Computed values

rev-vdW-DF2 gives the transition state for diffusion of F into the Al-terminated NiAl(100) surface (1.5 F atoms/nm², between its most stable site on the surface and that up to 2.15 Å deep) a F local-mode frequency, lower of two normal to the migration path, host frozen of 225 1/cm and a frozen-host vibration frequency of the fluorine atom for the harder of its two modes transverse to the path of 260 1/cm.